{"compound": "AlGaSSe2", "space_group": "Cc, #9", "method": "PET-MAD-S 1.6 (machine-learned potential)", "G_Hill [GPa]": 22.08, "aggregate Young's modulus Y (VRH) [GPa]": 54.09, "highest Γ-point phonon frequency of the simulation cell [cm⁻¹]": 475.2, "alloy formation enthalpy from the Imm2 parent compounds Ga2SSe2 and Al2SSe2 [meV/atom]": 1.170, "polycrystalline Poisson's ratio ν (Hill average)": 0.225, "polycrystalline P-wave velocity [km s⁻¹]": 3.985}
{"compound": "Si2S3O", "space_group": "C2", "method": "r2SCAN", "G_Hill [GPa]": 26.30, "aggregate Young's modulus Y (VRH) [GPa]": 62.21, "alloy formation enthalpy from the I-42d parent compounds SiS2 and SiO2 [meV/atom]": 72.55, "polycrystalline Poisson's ratio ν (Hill average)": 0.183, "polycrystalline P-wave velocity [km s⁻¹]": 5.469, "shear sound speed (polycrystalline) [km s⁻¹]": 3.407}
{"compound": "TiNiAl2", "space_group": "P3m1, #156", "method": "EAM (force field)", "G_Hill [GPa]": 29.15, "aggregate Young's modulus Y (VRH) [GPa]": 77.99, "elastic stiffness c11 [GPa]": 137.2, "elastic stiffness c12 [GPa]": 74.24, "elastic stiffness c13 [GPa]": 47.15, "elastic stiffness c33 [GPa]": 117.8}
{"compound": "ZnCdHg4Se2Te4", "space_group": "C2", "method": "PET-OMAD-S (machine-learned potential)", "remark": "doubtful: it relaxed to a cell whose proportions differ from the given one's by over 8%", "G_Hill [GPa]": 13.76, "aggregate Young's modulus Y (VRH) [GPa]": 35.62, "highest Γ-point phonon frequency of the simulation cell [cm⁻¹]": 204.0, "alloy formation enthalpy from the C2 parent compounds CdHg2SeTe2 and ZnHg2SeTe2 [meV/atom]": 1.107, "polycrystalline Poisson's ratio ν (Hill average)": 0.295, "polycrystalline P-wave velocity [km s⁻¹]": 2.406}
{"compound": "Y2VAsO8", "space_group": "I-4m2, #119", "method": "SevenNet-0+D3(BJ) (machine-learned potential)", "G_Hill [GPa]": 47.21, "aggregate Young's modulus Y (VRH) [GPa]": 126.5, "elastic stiffness c11 [GPa]": 227.9, "elastic stiffness c12 [GPa]": 56.49, "elastic stiffness c13 [GPa]": 87.88, "elastic stiffness c33 [GPa]": 280.0}
{"compound": "W6Mo", "space_group": "Fmmm, #69", "method": "GFN1-xTB (tight binding)", "G_Hill [GPa]": 123.8, "aggregate Young's modulus Y (VRH) [GPa]": 317.5, "polycrystalline Poisson's ratio ν (Hill average)": 0.282}
{"compound": "chalcopyrite ZnSiP2", "space_group": "I-42d", "method": "LDA", "G_Hill [GPa]": 59.26, "aggregate Young's modulus Y (VRH) [GPa]": 147.9, "elastic stiffness c11 [GPa]": 153.3, "elastic stiffness c12 [GPa]": 67.82, "elastic stiffness c13 [GPa]": 71.69, "elastic stiffness c33 [GPa]": 151.1}
{"compound": "K3Ag3SbAs", "space_group": "R3m, #160", "method": "SevenNet-0+D3(BJ) (machine-learned potential)", "G_Hill [GPa]": 9.98, "aggregate Young's modulus Y (VRH) [GPa]": 26.26, "alloy formation enthalpy from the R-3m parent compounds K3Ag3Sb2 and K3Ag3As2 [meV/atom]": 3.163, "polycrystalline Poisson's ratio ν (Hill average)": 0.316, "polycrystalline P-wave velocity [km s⁻¹]": 2.804, "shear sound speed (polycrystalline) [km s⁻¹]": 1.456}
{"compound": "BeSe", "space_group": "P-3m1", "method": "HSE06+D3", "G_Hill [GPa]": 18.78, "aggregate Young's modulus Y (VRH) [GPa]": 47.11, "elastic stiffness c11 [GPa]": 146.8, "elastic stiffness c12 [GPa]": 38.61, "elastic stiffness c13 [GPa]": 1.39, "elastic stiffness c33 [GPa]": 23.99}
{"compound": "KLi2LaI6", "space_group": "R3, #146", "method": "MACE-MPA-0 (machine-learned potential)", "G_Hill [GPa]": 4.25, "aggregate Young's modulus Y (VRH) [GPa]": 11.47, "elastic stiffness c11 [GPa]": 20.78, "elastic stiffness c12 [GPa]": 12.52, "elastic stiffness c13 [GPa]": 7.44, "elastic stiffness c33 [GPa]": 19.24}
{"compound": "Ag4CuAl3", "space_group": "P2/m, #10", "method": "EAM (force field)", "G_Hill [GPa]": 32.79, "aggregate Young's modulus Y (VRH) [GPa]": 89.51, "polycrystalline Poisson's ratio ν (Hill average)": 0.365, "polycrystalline P-wave velocity [km s⁻¹]": 4.587, "shear sound speed (polycrystalline) [km s⁻¹]": 2.115, "θD^el [K]": 279.7}
{"compound": "Ca3Au9Sn2", "space_group": "C2/m, #12", "method": "PET-MAD-S 1.6 (machine-learned potential)", "remark": "doubtful: it relaxed to a cell whose proportions differ from the given one's by over 8%", "G_Hill [GPa]": 12.30, "aggregate Young's modulus Y (VRH) [GPa]": 35.17, "polycrystalline Poisson's ratio ν (Hill average)": 0.429, "polycrystalline P-wave velocity [km s⁻¹]": 2.929, "shear sound speed (polycrystalline) [km s⁻¹]": 1.032, "θD^el [K]": 124.9}
{"compound": "MgZr3Sc3Sn", "space_group": "Pm, #6", "method": "PET-OMat-S (machine-learned potential)", "G_Hill [GPa]": 40.06, "aggregate Young's modulus Y (VRH) [GPa]": 101.5, "highest Γ-point phonon frequency of the simulation cell [cm⁻¹]": 251.0, "alloy formation enthalpy from the P-6m2 parent compounds MgZr6Sn and MgSc6Sn [meV/atom]": 16.55, "polycrystalline Poisson's ratio ν (Hill average)": 0.267, "polycrystalline P-wave velocity [km s⁻¹]": 5.002}
{"compound": "CuAg4Al4", "space_group": "I4/mmm, #139", "method": "EAM (force field)", "G_Hill [GPa]": 35.92, "aggregate Young's modulus Y (VRH) [GPa]": 97.74, "elastic stiffness c11 [GPa]": 171.7, "elastic stiffness c12 [GPa]": 77.06, "elastic stiffness c13 [GPa]": 101.0, "elastic stiffness c33 [GPa]": 149.3}
{"compound": "Zr2O", "space_group": "Pnnm, #58", "method": "MACE-MPA-0 (machine-learned potential)", "remark": "doubtful: it relaxed to a cell whose proportions differ from the given one's by over 8%", "G_Hill [GPa]": 51.71, "aggregate Young's modulus Y (VRH) [GPa]": 141.5, "elastic stiffness c11 [GPa]": 217.3, "elastic stiffness c12 [GPa]": 198.3, "elastic stiffness c13 [GPa]": 128.8, "elastic stiffness c33 [GPa]": 262.3}
{"compound": "ordered In0.375Ga0.625P", "space_group": "Fmm2, #42", "method": "MACE-MPA-0 (machine-learned potential)", "G_Hill [GPa]": 38.03, "aggregate Young's modulus Y (VRH) [GPa]": 97.84, "polycrystalline Poisson's ratio ν (Hill average)": 0.286, "calculated Vickers hardness (empirical relation) [GPa]": 5.743}